DFT results

Experimentally, ZnSe (F-43m) has a formation enthalpy of -163 kJ/mol (298 K). According to revPBE, zinc monoselenide has an energy of formation of -0.7 eV per atom.